With r2SCAN+rVV10, we obtain for the reaction HfCl4 → HfCl3* + Cl* on aminated (001) facet of monoclinic HfO<sub>2</sub> with bridge sites occupied by NH<sub>2</sub> at 3.8 groups/nm² and OH at 3.8 groups/nm² (simulation cell cross-section 1.06 nm²) (remark: the slab has a lower form) a partial charge of the reacting N atom at the transition state from Bader analysis of -1.38 e and a partial charge of the reacting Cl atom at the transition state from Bader analysis of -0.72 e. With r2SCAN+rVV10, we obtain for the reaction [C2H6N]* + Mo(cht)(CO)3 → [C2H6N]Mo(cht)(CO)2* + CO (Mo(cht)(CO)3 = tricarbonyl(cycloheptatriene)molybdenum) at a full inhibitor layer of bis(dimethylamino)dimethylsilane (bound by SiMe2(NMe2)2 → SiC4H12N* + C2H6N*; 1.1 per nm²), less one molecule per cell, on clean TiN (100) facet (simulation cell cross-section 1.78 nm²) (remark: a spectator ligand has slipped on or left its metal; an unconfirmed saddle; other bonds change too) a partial charge of the reacting N atom at the transition state from Bader analysis of -1.16 e, a partial charge of the reacting Mo atom at the transition state from Bader analysis of 1.50 e and a partial charge of the reacting C atom at the transition state from Bader analysis of 1.12 e. With r2SCAN+rVV10, we obtain for the reaction Co(C5H5)* + H2 → CoH(C5H5)* + H* (with that H on an atom that held the fragment) on amorphous Si3N4 with 4.3 NH2 and 4.3 NH per nm², carrying the product of N-H* + CoCp2 → N-Co(C5H5)* + CpH (simulation cell cross-section 1.16 nm²) (remark: one patch of a glass that a learned potential made; the precursor's own reaction is doubtful; the reference surface relaxed to a lower form; the slab has a lower form) a partial charge of the reacting N atom at the transition state from Bader analysis of -1.67 e and a partial charge of the reacting Co atom at the transition state from Bader analysis of 0.81 e. With r2SCAN+rVV10, we obtain for the reaction [C6H5N]H* + LaCp3 → [C6H5N]La(C5H5)2* + CpH (LaCp3 = tris(cyclopentadienyl)lanthanum) at a full inhibitor layer of aniline (bound by aniline → C6H6N* + ½ H2; 2.7 per nm²) on clean (110) surface of tungsten (simulation cell cross-section 1.48 nm²) a partial charge of the reacting N atom at the transition state from Bader analysis of -1.25 e, a partial charge of the reacting H atom at the transition state from Bader analysis of 0.23 e, a partial charge of the reacting La atom at the transition state from Bader analysis of 1.89 e and a partial charge of the reacting C atom at the transition state from Bader analysis of -0.21 e.